Computed values

Within N12, hexagonal gold rhodium sulfide AuRhS2 (space group P63/mmc, No. 194) (remark: doubtful) is found to have a ⟨ε∞⟩ of 13.22 and a long-wavelength index of refraction (isotropic average) of 3.636.